Formula & Symmetry & Method & Bulk modulus B [GPa] \\
\hline
Al$_{4}$N$_{3}$Sc$_{6}$ & No. 63 & r2SCAN meta-GGA & 117 \\
MoO$_{6}$Sc$_{2}$ & No. 150 & r2SCAN meta-GGA & 168 \\
Ag2TeCl6 & R-3 & r2SCAN+rVV10 & 19 \\
Ca$_{6}$O$_{8}$Zr & No. 36 & r2SCAN meta-GGA & 96 \\
wurtzite CGe & - & r2SCAN+rVV10 & 194 \\
Ni$_{6}$SbSn & No. 187 & r2SCAN meta-GGA & 187 \\
RuV$_{5}$ & No. 65 & r2SCAN meta-GGA & 223 \\
Li3SbS4 & I-42m & r2SCAN+rVV10 & 33 \\